| Crystal | Symmetry | System | Theory | Remark | E_vac − E_CBM [eV] |
|---|---|---|---|---|---|
| Al3PAs2 | I-4m2 | (100) surface, 6.0 Å film | r2SCAN | - | 5.11 |
| MgCdSeTe (11-20) surface | R3m, No. 160 | 4.4 Å thick film | r2SCAN | - | 3.15 |
| Mo2SSe2Te | - | sheet | LDA | doubtful | 3.83 |
| CaMnCl6 | C2, No. 5 | ultrathin sheet, 1-layer slab | r2SCAN | - | 6.23 |
| Pb2SnSe3 (010) surface | Cmmm, No. 65 | 9.1 Å thick film | SCAN+rVV10 | - | 3.83 |
| trimagnesium dibismuthide (Mg3Bi2) | R-3c, No. 167 | (0001) slab, 8.6 Å thick film | MS-PBEl | - | 3.32 |
| Pb2CdTe3 (10-10) surface | P-3m1, No. 164 | 11.6 Å thick film | PBEsol | - | 4.20 |
| La2PbI2 | P-3m1, No. 164 | ultrathin sheet, 3 monolayers | r2SCAN+rVV10 | - | 4.10 |